Q: What does r²SCAN-D4//ωB97X-D3(BJ) give for the dissociative (e,2e) reaction of gas-phase HCS leading to neutral CS and the H⁺ ion (remark: not checked against measurements)?
A: The thermochemical onset at 0 K is 16.02 eV.

Task: estimate the GGA-PBEsol result for W cluster with 5 atoms on Ir(111) (minimum-energy configuration found, non-reacted with the surface) (remark: the same calculation in r2SCAN+rVV10 missed its lab check).
Answer: binding energy per atom relative to isolated adatoms (positive = bound) 0.40 eV, binding energy of one atom to the rest of the adsorbed cluster, relative to an isolated adatom (positive if bound) 0.80 eV, energy per atom above the bulk-metal reference 1.32 eV, binding energy per atom relative to free atoms (positive = bound) 7.82 eV and energy required to break up into separate 3- and 2-atom clusters on the surface 1.38 eV

Q: What does RPBE//rev-vdW-DF2 give for the reaction MoO2Br2* + Al* → MoO2Br* + AlBr* on Mo(321) (remark: this method puts whole depositions too far uphill)?
A: The reaction energy at infinite separation of the adsorbed species is -0.23 eV.

Task: estimate the r²SCAN result for helium at an interstitial site in Cu (copper) (Fm3̄m) (lowest-energy site, He coordinated by 4 Cu).
Answer: q_Bader(He) -0.11 e and helium atomic volume V from Bader partitioning 3.9 Å^3